Calculated properties

substitutional B on Ge site 3 of plane 4, with 3 Ge and 1 Si nearest neighbors, in sample 3 of an amorphous Ti0.50(Si,Ge)0.50 contact to Si0.5Ge0.5 was studied in r2SCAN (VASP, unrelaxed, k points: 4), where its E_seg relative to the bulk equals -0.15 eV and its change in electron Schottky barrier height equals 0.539 eV.
Within LDA (CP2K, unrelaxed, basis: double-ζ polarised, grid ry: 600, mesh ang: 28, reach ang: 12, transmission mesh ang: 130), the clean Mo Σ3(111) GB is found to have a resistance-area product of 0.809 fΩ m².
Within DFT (r2SCAN), the Σ13(134) boundary of W with H occupying interstitial position 2 is found to have a ΔE_seg per defect of -0.98 eV, a grain boundary energy per unit area of 1.90 J m⁻², an excess volume of 0.349 Å and a resistance-area product of 1.289 fΩ m².
a Σ5(210) grain boundary in Ir with B in hole 1 was studied in r2SCAN (our DFT code, on a learned potential's structure, cutoff ev: 550, lead ang: 30, mesh ang: 48, transmission mesh ang: 260), where its resistance-area product equals 0.501 fΩ m².